DFT results

According to r²SCAN+rVV10, a surface Ga atom (bonded to 3 As, and to O of the adsorbate; 0.2 Å below the adsorbate-free surface's top heavy atom) beside the adsorbed product of the step H2O → OH* + H* (H2O dissociates at a bond to H) on clean GaAs(110) (coverage 0.74 × 10¹⁴ cm⁻²) (remark: the product may have lower forms) has a smallest bonded Ga–As distance of 2.42 Å, a longest Ga–As bond of 2.57 Å and a gallium–oxygen bond distance to the adsorbate of 1.80 Å.